First-principles data

* rhombohedral ordered GaP$_{0.6}$Sb$_{0.4}$ (R3m): PET-OMat-S (machine-learned potential) elastic constant C44 31.41 GPa, Poisson's ratio (Hill average) 0.248, Vickers hardness (empirical estimate) 5.273 GPa, longitudinal speed of sound in a polycrystal 4.719 km/s, transverse speed of sound in a polycrystal 2.733 km/s, elastic Debye temperature 311.6 K
* tetragonal Au1 Ta4 (I4/m), (110) in-plane biaxial strain of -1%: EAM (force field) (remark: without LO-TO splitting) highest zone-center phonon 154 cm-1
* tetragonal ordered Zn$_{0.2}$Cd$_{0.8}$S$_{0.8}$Te$_{0.2}$ (I$\bar{4}$): MACE-MPA-0 (machine-learned potential) lowest optical phonon at the zone centre (negative if imaginary) 49.18 cm⁻¹
* cubic BAs, shear strain of +1.12% between the [110] and [001] directions: GFN1-xTB (tight binding) calculated smallest direct gap 3.349 eV [experiment: unstrained BAs (F-43m): smallest direct gap 4.12 eV (298 K, ellipsometry)]
* monoclinic Cs1 I6 K4 Na1 (C2/m): PBEsol static dielectric constant 6.7
* SrBePH (P3m1): MACE-MPA-0 (machine-learned potential) volume 15.4 Å³/atom
* SnPtS2Se2 (P-3m1), +1% biaxial strain in the (0001) plane: rev-vdW-DF2 (remark: doubtful: it relaxed to a cell whose proportions differ from the given one's by over 8%) lowest optical phonon at the zone centre (negative if imaginary) 33.36 cm⁻¹
* tetragonal F4 In3 Tl1 (I4mm): LMBJ electron effective mass 0.35 m_e
* Ba3STe2 (I4/mmm): PET-OMat-S (machine-learned potential) formation energy -1.84 eV/atom
* monoclinic Br2 Cl2 Hg1 K2 (C2/m): PET-OMat-S+D3(BJ) (machine-learned potential) highest zone-centre vibration of the computed cell 247.3 cm⁻¹
* orthorhombic Ca3 O4 Zn1 (Cmmm): PBEsol bulk modulus 124 GPa
* Li2Si (R-3m): optB88-vdW volume 17.1 Å³/atom